Q: What does r2SCAN with hybrid band edges give for GaN covered by Ba₀.₉Ti₀.₁O₁.₁ (remark: a learned potential made the glass; this method missed its lab check)?
A: The hole barrier is -0.082 eV.

Task: estimate the r2SCAN+rVV10 with HSE06 band edges result for Ga₂Te₅ (101) contacted by NbP (001) (remark: this method failed a lab check: a barrier's change between two metals on one substrate).
Answer: hole barrier 0.35 eV

Task: estimate the r2SCAN with hybrid band edges result for GaN covered by Ti₀.₈Hf₀.₂O₁.₂₂N₀.₅₂ (remark: a learned potential made the glass; this method missed its lab check).
Answer: hole barrier -0.116 eV

Task: estimate the r2SCAN with hybrid band edges result for GaN covered by Ba₀.₉Mg₀.₁O (remark: a learned potential made the glass; this method missed its lab check).
Answer: hole barrier -0.358 eV

Task: estimate the r2SCAN with hybrid band edges result for 1L-MoS₂ covered by AlO₀.₃₃N₀.₇₈ (remark: a learned potential made the glass; this method failed its lab check).
Answer: hole barrier 0.627 eV

Task: estimate the r2SCAN with hybrid band edges result for 1L-MoS₂ covered by AlN (remark: a learned potential made the glass; this method failed its lab check).
Answer: hole barrier 0.282 eV

Q: What does r2SCAN with HSE06 band edges give for a NbN/CdZnTe₂ (001) Schottky contact (remark: this method failed a lab check: a barrier's change between two contacts on one III–V crystal; this method failed a lab check: a barrier's change between two nitrides or other such compounds on Si or Ge)?
A: The hole barrier is 0.31 eV.

Task: estimate the r2SCAN with HSE06 band edges result for a Mg₅Ga₂/Ge (110) Schottky contact (remark: this method failed its lab check).
Answer: hole barrier 0.04 eV

Task: estimate the r2SCAN with hybrid band edges result for GaP covered by Sc₀.₉Mg₀.₁O₁.₂₄N₀.₁₄ (remark: a learned potential made the glass; this method failed its lab check).
Answer: hole barrier 1.553 eV

Q: What does r2SCAN with hybrid band edges give for GaN covered by Ti₀.₈Si₀.₂O₂ (remark: a learned potential made the glass; this method missed its lab check)?
A: The hole barrier is 1.464 eV.

Q: What does r2SCAN+rVV10 with HSE06 band edges give for P6/mmm HfB2(0001) on P-3m1 SrMg2Bi2(0001) (remark: this method failed a lab check: a barrier's change between two metals on one substrate)?
A: The hole barrier is 0.68 eV.

Task: estimate the r2SCAN with hybrid band edges result for 1L-MoS₂ covered by Si₀.₇Al₀.₃O₀.₇₄N₀.₇₄ (remark: a learned potential made the glass; this method failed its lab check).
Answer: hole barrier 1.15 eV